Simulation summary

* tetragonal CaLa$_2$Bi$_9$ (P4/mmm): r²SCAN+rVV10 average volume of calcium atoms by Bader partitioning 15.4 Å³, average volume of lanthanum atoms by Bader partitioning 24.0 Å³, average volume of bismuth atoms by Bader partitioning 33.7 Å³
* NaPbClF2 (Cmcm): r2SCAN meta-GGA average volume of sodium atoms by Bader partitioning 9.3 Å³, average volume of lead atoms by Bader partitioning 22.4 Å³, average volume of chlorine atoms by Bader partitioning 33.9 Å³, average volume of fluorine atoms by Bader partitioning 14.6 Å³
* monoclinic Ge(TeO$_3$)$_2$ (P2$_1$/c): r2SCAN meta-GGA average volume of germanium atoms by Bader partitioning 5.9 Å³, average volume of tellurium atoms by Bader partitioning 19.9 Å³, average volume of oxygen atoms by Bader partitioning 15.3 Å³
* USc$_{3}$Rb$_{3}$S$_{8}$ (R-3m, no. 166): r²SCAN+rVV10 average volume of rubidium atoms by Bader partitioning 27.2 Å³, average volume of scandium atoms by Bader partitioning 10.3 Å³, average volume of uranium atoms by Bader partitioning 19.2 Å³, average volume of sulfur atoms by Bader partitioning 31.4 Å³
* Sc3PtZn3Si2 (P-62m): r2SCAN meta-GGA average volume of scandium atoms by Bader partitioning 11.3 Å³, average volume of platinum atoms by Bader partitioning 24.9 Å³, average volume of zinc atoms by Bader partitioning 14.8 Å³, average volume of silicon atoms by Bader partitioning 24.1 Å³
* trigonal sodium hexachlororhodate(III) (Na₃RhCl₆) (No. 163): r2SCAN meta-GGA average volume of sodium atoms by Bader partitioning 9.4 Å³, average volume of rhodium atoms by Bader partitioning 13.3 Å³, average volume of chlorine atoms by Bader partitioning 32.3 Å³
* orthorhombic ScCu$_5$Zn$_7$ (Imm2): r2SCAN meta-GGA average volume of scandium atoms by Bader partitioning 11.8 Å³, average volume of copper atoms by Bader partitioning 13.2 Å³, average volume of zinc atoms by Bader partitioning 14.2 Å³
* monoclinic Ca$_3$Zn$_2$Si$_4$ (C2/m): r2SCAN meta-GGA average volume of calcium atoms by Bader partitioning 14.3 Å³, average volume of zinc atoms by Bader partitioning 20.0 Å³, average volume of silicon atoms by Bader partitioning 26.3 Å³